First-principles data

| Formula | Space group | Method | Result |
|---|---|---|---|
| Ta₂Pt₂GaAl | Pm | r²SCAN | Ta 5d PDOS per atom integrated over occupied states 3.8; occupied Ta 5d band center relative to the valence band maximum -2.33 eV; Pt 5d PDOS per atom integrated over occupied states 8.7; occupied Pt 5d band center relative to the valence band maximum -4.44 eV; Ga 4s PDOS per atom integrated over occupied states 1.2; occupied Ga 4s band center relative to the valence band maximum -6.52 eV |
| CuAl(SO₄)₂ | C2/m | r²SCAN | Cu 3d PDOS per atom integrated over occupied states 9.7; occupied Cu 3d band center relative to the valence band maximum -0.43 eV; Al 3p PDOS per atom integrated over occupied states 0.6; occupied Al 3p band center relative to the valence band maximum -8.77 eV; S 3p PDOS per atom integrated over occupied states 1.2; occupied S 3p band center relative to the valence band maximum -9.23 eV |